Calculated properties

(NH$_{2}$ + H)/GaN(10$\bar{1}$0) (one Ga-NH$_{2}$ bond per top Ga, one N-H bond per top N), surface N atom (bonded to 3 H and Ga; donating an H bond to Cl, donating an H bond to N; 0.1 Å above the adsorbate-free surface's top heavy atom) beside reacted HCl (split into Cl (with no bond to the surface) and H (on N)), adsorbed at an areal density of 1.01/nm² / r2SCAN+rVV10 (remark: other products may be lower) / shortest N–H bond length 1.02 Å / longest N–H bond length 1.05 Å / bond distance R(N–Ga) 1.98 Å / r(H···N) as hydrogen-bond donor 1.89 Å / r(H···Cl) as hydrogen-bond donor 2.08 Å
hydroxylated anatase TiO2(001), with 4.7 terminal OH per nm², N atom (bonded to 3 H, and to Ti of the surface) of intact adsorbed NH3, coverage 0.78 per nm² / r2SCAN+rVV10 (remark: the real surface's full reconstruction is left out; at best metastable, as a reacted form is lower) / shortest N–H bond length 1.01 Å / longest N–H bond length 1.02 Å / N–Ti bond length to the surface 2.27 Å / Δz above the uppermost heavy atom of the adsorbate-free surface 0.5 Å